Calculated properties

r2SCAN run on InGaZnO4 (indium gallium zinc oxide) [P2/m], Al–O complex (Al_Zn–O_i), Ga and Zn ordered in rows, charge -1, C1 symmetry (remark: further local modes may be missing) finished: average Al–O bond length (2 bonds of the defect Al, 84-site supercell, single k-point) = 1.770 Å, total spin magnetic moment = 0 μB